{"compound": "TaNbSe5", "space_group": "#10", "method": "HSEsol", "calculated bandgap [eV]": 0.47}
{"compound": "FeTeS", "space_group": "P21/c", "system": "(010) surface, 8.9 Å film", "method": "DFT-PBE", "remark": "doubtful", "calculated bandgap [eV]": 0.00}
{"compound": "Zn5S3TeSe", "space_group": "#1", "method": "HSE06@PBE", "calculated bandgap [eV]": 2.72}
{"compound": "Sn (tin)", "system": "(110) thin film, thickness ≈ 12 Å, Ge substituted for the outermost Sn", "method": "DFT-PBEsol", "calculated bandgap [eV]": 0.00}